## Li2Mg2SbBi in P4mm
TASK results
hole effective mass m_h* harmonically averaged over directions: 0.353 m_0

## Tl2ZrCl4Br2 in C2/m, No. 12
rSCAN results
hole effective mass m_h* harmonically averaged over directions: 1.561 m_0

## PbCd3S4 in Cm, No. 8
PBEsol results
remark: doubtful
hole effective mass m_h* harmonically averaged over directions: 0.776 m_0

## ScInSe2O6F2 in Pm, No. 6
OFR2 results
hole effective mass m_h* harmonically averaged over directions: 1.901 m_0